GaN, V_N, charge 0, spin 1/2, about Cs symmetry, nucleus: Ga with 4 N at 1.94 to 1.95 Å, 5.57 Å from the atom with the most spin, mean of 4 alike by HSE06 (remark: the isotropic part lacks core polarization) → ⁶⁹Ga principal hyperfine coupling constant (smallest in magnitude) 47.0 MHz, gallium-69 hyperfine parameter along the principal axis of second-strongest coupling 47.2 MHz, ⁶⁹Ga principal hyperfine coupling constant (largest in magnitude) 53.1 MHz